Zr2HfSe4 in No. 58, compare: mixture; RPBE against the same mixture relaxed again; energy in RPBE above the mixture of its competing phases: 67 meV per atom
VTi4N4 in No. 87, compare: mixture; RPBE against the same mixture relaxed again; energy in RPBE above the mixture of its competing phases: 28 meV per atom